Computed values

The Nb_Zr–V_O center in monoclinic zirconium(IV) oxide (charge 0, spin 1/2, on the O site with 4 Zr at a mean 2.21 Å, about C1 symmetry, nucleus: Zr with 7 O at 2.05 to 2.27 Å, 3.57 Å from the atom with the most spin) was studied in HSE06 hybrid DFT (remark: not checked against measurements), where its quadrupolar coupling constant of ⁹¹Zr equals -22.5 MHz and its asymmetry of the EFG tensor equals 0.64.